Calculated properties

tetragonal HfSiO4 (I4_1/amd, #141), V_O-F_O complex, charge 0, spin 1/2, about Cs symmetry, nucleus: F with 2 Hf at 2.06 to 2.27 Å and 1 Si at 2.35 Å, part of the defect, 2.35 Å from the atom with the most spin; r2SCAN on HSE06 geometries (remark: this charge is never the stable one); Voronoi atomic spin population ρ: 0.063 electrons
interstitial F atom in the vicinity of the a-HfO2/a-InGaZn4O7 interface, 0.0 Å into the amorphous InGaZn4O7 from interface 1, bonded to 2 Hf + 1 Zn at charge -1; HSE (remark: one site in one model); net spin magnetic moment in charge state -1: 0.00 Bohr magnetons; F–Zn bond length, the shortest bond of the F atom, in charge state -1: 1.984 Å; q_IAO(F), charge state -1: -0.61 e
bare m-HfO2(-111) surface, surface Hf atom (bonded to 5 O, and to Cl of the adsorbate; 0.7 Å below the adsorbate-free surface's top heavy atom) beside the adsorbed product of the step SiCl3* → SiCl2* + Cl* (earlier: Si2Cl6 dissociates at its bond to SiCl3; SiCl3 = trichlorosilyl), coverage 0.76 per nm²; r2SCAN on r2SCAN+rVV10 geometries (remark: the product may have lower forms); Bader charge on Hf in the ground state: 2.59 e; final-state Bader charge of Hf, including the core-hole charge: 2.72 e
Si2N2O (Cmc21), C on N's site next to P on Si's site, charge -1, spin 1/2, about C1 symmetry, nucleus: Si with 1 O at 1.63 Å and 3 N at 1.73 to 1.75 Å, 2.99 Å from the atom with the most spin; r2SCAN on HSE06 geometries (remark: this charge is never the stable one); Voronoi atomic spin population ρ: 0.005 electrons
reaction CNH2* → NH2* + C* on Sc/Si-terminated ScSi(010) (axes c < a < b); r2SCAN+rVV10//rev-vdW-DF2 (remark: not checked against measurements); reaction energy for separately adsorbed reactants and products: -0.96 eV
3R-MoS2, Br_S defect, on the 3a site with 3 Mo neighbours at a mean 2.40 Å; r2SCAN+rVV10; nearest-neighbour Br–Mo distance, charge state 0: 2.61 Å; distance of the Br atom from the lattice site, charge 0: 0.31 Å; nearest-neighbour Br–Mo distance, charge state -1: 2.69 Å; distance of the Br atom from the lattice site, charge -1: 0.35 Å
MgZnO2 (Pmc2₁) with 6.25% Si substitution for Zn (1.3×10²¹ cm⁻³), ordered alloy, periodic array of neutral dopants, at the undoped r2SCAN lattice; r²SCAN (remark: the same calculation in HSE06 missed its lab check); SOC-induced change in the optical effective mass (undoped host, rigid-band approximation, same electron concentration): 0.0 %
Zr (P63/mmc), Mn migration by the vacancy mechanism, on Zr's site, paired with a vacancy of Zr; optB86b-vdW on r2SCAN geometries (remark: not checked against measurements); in-plane migration barrier, (001) plane: 0.87 eV; E_m (3D), upper bound: 0.91 eV; highest saddle-point energy for solute jumps, relative to the most stable solute–vacancy pair: 0.87 eV; binding energy of the solute–vacancy pair (positive values mean binding): -0.01 eV